Simulation summary

formula	case	theory	N(E) within ~0.2 eV of E$_{F}$ [states/eV per atom]	binding energy per unit area between the two layers [J/m²]
tantalum disulphide	two-dimensional crystal, bilayer, parallel stacking, S over Ta	rev-vdW-DF2	0.516	0.374